Formula, Space group, System, Theory, Remark, Result, measured
ordered W₀.₇₅Mo₀.₂₅Si₂, P2/m, "neutral missing W atom (site 1 of 2), supercell of 24 atoms", r²SCAN, -, mean outward relaxation of the nearest neighbours around the defect -0.053 Å; largest displacement magnitude among host-lattice atoms 0.074 Å, -
indium bismuthide, P4/nmm, -, LDA, -, DOS within ~0.2 eV of EF 0.263 states/eV per atom, -
InGa₂Al₃Te₆ (indium gallium aluminum telluride), -, "neutral missing Te atom (next to 3 Al) in a sheet, supercell of 36 atoms", LDA, doubtful, E_vac − E_VBM 5.22 eV, -
ordered Sn₀.₅Ge₀.₅BiSbTe₄, P2, -, r²SCAN, doubtful: the cell and its end members may not have kept one structure, mixing enthalpy with respect to P2 GeBiSbTe₄ and P2 SnBiSbTe₄ 3.474 meV/atom, -
VO2, Pnma, -, r²SCAN, -, largest single-site spin moment (m_max) 1.095 μB, -
Ga₂NAs, R3m, "Te replacing As, x_Te = 25%", PBEsol, -, lattice constant a 3.646 Å; c-axis lattice parameter 18.26 Å; average bond length at the dopant site (4 nearest neighbors) 2.562 Å; ΔV_atom/V_atom 5.086 %, -
NiCo₂SiGe, P-6m2, "(11-20) surface, 7.6 Å thick film", PET-OMat-S (machine-learned potential), -, specific surface energy 1.61 J m-2, -
SnHf₃O₈ (tin hafnium oxide), Immm, "(001) surface, 6.8 Å thick film", PBEsol, -, conduction band minimum below the vacuum level 4.44 eV, -
carbon, -, "substitutional B atom in a sheet, x_B = 12.5%", r²SCAN, doubtful, net spin magnetic moment per cell 0.167 μB; largest single-site spin moment (m_max) 0.043 μB, -
Ca₆Ag₆SbAsP₄, P-6, -, r²SCAN+D3(BJ), -, enthalpy of formation -0.88 eV per atom, -
NaLi3C2O6, C2/m, -, r²SCAN+D3(BJ), doubtful: it includes the strain energy of another functional's geometry, mixing enthalpy with respect to C2/m Na₂CO₃ and C2/m Li₂CO₃ 45.33 meV/atom, -
chalcopyrite GaP₀.₅As₀.₅, -, "(110) surface, 17.7 Å thick film", PBEsol, -, conduction band minimum below the vacuum level 4.23 eV, -
Au-Cu-Sn compound AuCuSn₂, P3m1, -, r²SCAN+D3(BJ), -, DOS within ~0.4 eV of EF 0.328 states/eV per atom, -
indium phosphide, -, "(110) surface, 16.9 Å thick film", PBEsol+D3, doubtful: it includes the strain energy of another functional's geometry, specific surface energy 0.83 J m-2, "surface energy = 0.86 J/m² ((110) face, fracture surface energy)"
V₃B₄ (vanadium boride), Immm, "(100) surface, 5.9 Å thick film", LDA, -, electron work function 5.03 eV, -
ordered ZnTe₀.₇₅S₀.₂₅, P-43m, -, PBE, -, atomic volume 26.9 Å^3/atom, -
silver tetrafluoroaurate, I4/mcm, "neutral missing Ag atom, supercell of 24 atoms", PBEsol, "doubtful: the moment doesn't fit the electron count, so bands are partly filled on this k-mesh", net spin magnetic moment per cell 0.780 μB; largest single-site spin moment (m_max) 0.212 μB, -
PdNiGeSi, -, "(100)-cut slab, ca. 8 Å thick, in the ordered crystal's own setting, outermost Ge sites occupied by Pt", PBEsol, -, DOS within ~0.2 eV of EF 0.535 states/eV per atom, -
ordered Mg₀.₅Zn₀.₅O, Cm, "(010) surface, 8.2 Å thick film", PBE, -, calculated bandgap 2.10 eV, "Mg0.5Zn0.5O (alloy): band gap = 4.5 eV (film, metastable solid solution)"
aluminum nitride, -, "(11-20) surface, 9.4 Å thick film", PBE+D3, -, conduction band minimum below the vacuum level 2.74 eV, AlN (P63mc): electron affinity = 1.9 eV
Sc₂AlN₃ (scandium aluminum nitride), Immm, "(001) surface, 18.5 Å thick film", PBE, -, conduction band minimum below the vacuum level 2.66 eV, -
beta-manganese dioxide, -, -, PBEsol, not the ground state; doubtful, DOS within ~0.2 eV of EF 0.213 states/eV per atom; spin polarisation of the electronic states near the Fermi level 75.55 %, -
ordered In₀.₂₅Ga₀.₆₂₅Al₀.₁₂₅Se, P3m1, "Hg replacing Ga (site 5 of 5), substitution level 1/20", r²SCAN+D3(BJ), "doubtful: the moment doesn't fit the electron count, so bands are partly filled on this k-mesh", net spin magnetic moment per cell 0.556 μB; largest single-site spin moment (m_max) 0.035 μB, -
GeSi₅C₅Sn, P3m1, "neutral missing Si atom (site 2 of 5), supercell of 36 atoms", PBEsol, -, mean outward relaxation of the nearest neighbours around the defect 0.390 Å; largest displacement magnitude among host-lattice atoms 0.432 Å, -
ordered Sr₀.₅Ca₀.₅H₂, -, "(010)-cut slab, ca. 14 Å thick, in the ordered crystal's own setting, outermost H sites occupied by F", PBEsol, -, calculated smallest valence-to-conduction band gap at the same k-point 2.740 eV, -
ordered Mg₀.₂₅Cd₀.₅Zn₀.₂₅Se, I-4, "neutral missing Cd atom (site 2 of 2), supercell of 32 atoms", PBE, "doubtful: the moment doesn't fit the electron count, so bands are partly filled on this k-mesh", net spin magnetic moment per cell 1.203 μB; largest single-site spin moment (m_max) 0.183 μB, -
ordered Cd₀.₅Zn₀.₅Se₀.₅Te₀.₅, P1, "Ga replacing Zn (next to 1 Se and 3 Te), substitution level 1/6", r²SCAN, -, lattice constant a 4.344 Å; b 7.509 Å; c-axis lattice parameter 11.56 Å; average bond length at the dopant site (4 nearest neighbors) 2.661 Å; ΔV_atom/V_atom 1.600 %, -
ZrVP (zirconium vanadium phosphide), Pnma, "(001) surface, 7.8 Å thick film", r²SCAN, -, electron work function 3.84 eV, -
ordered HfSe₁.₅S₀.₅, Cm, "two-dimensional crystal, 1L", PBE+D3(BJ), -, conduction band minimum below the vacuum level 5.04 eV, -
Al₅GaNP₂As₃, Cm, -, r²SCAN, -, lattice constant a 14.14 Å; b 3.843 Å; c-axis lattice parameter 9.077 Å, -
La₄MgOS₆, P6₃mc, "neutral Mg-on-La antisite defect (10-fold site), supercell of 24 atoms", PBE, doubtful, net spin magnetic moment per cell 0.001 μB; largest single-site spin moment (m_max) 0.000 μB, -
Pb₃ZrTi₂O₉ (lead zirconium titanium oxide), Pm, "In replacing Ti (6-fold site), substitution level 1/4", PBEsol, -, calculated largest energy gap near the Fermi level 2.348 eV; calculated energy of the lowest unoccupied state relative to the highest occupied state 0.000 eV, -